Simulation summary

Compound	Space group	Functional	Energy at which direct absorption first reaches 1 per micrometre [eV]	Computed energy difference ΔE (absorption onset minus band gap) [eV]	Energy at which direct absorption first reaches 10 per micrometre [eV]	Direct optical absorption coefficient α at λ = 589 nm [per μm]	Limiting efficiency of a 0.5-micrometre-thick solar cell based on the direct absorption spectrum [%]
RbNa3WO5	C2/m, no. 12	r2SCAN shifted to the HSE06 gap	5.39	0.05	5.66	0.00	0.0
U2SiO8·2H2O	Fddd, no. 70	r2SCAN shifted to the HSE06 gap	4.12	0.05	4.23	0.00	0.0
Gd2MgGeO6	R-3, no. 148	r2SCAN shifted to the HSE06 gap	6.68	0.03	6.76	0.00	0.0
barium copper sulfur fluoride	P4/nmm, no. 129	r2SCAN shifted to the HSE06 gap	2.96	0.20	3.60	0.00	5.0
BiZr3F15	P-1	r2SCAN shifted to the HSE06 gap+SOC	6.61	0.05	6.61	0.00	0.0
C16H24AgKN4O12	I4/m	r2SCAN+rVV10 shifted to the HSE06 gap	3.41	0.00	3.92	0.00	1.3
Fr2KGdF6	P-1	r2SCAN shifted to the HSE06 gap	8.77	0.87	9.12	0.00	0.0
MgMnO3	R-3, no. 148	r2SCAN+U shifted to the HSE06 gap	3.96	0.08	4.03	0.00	0.0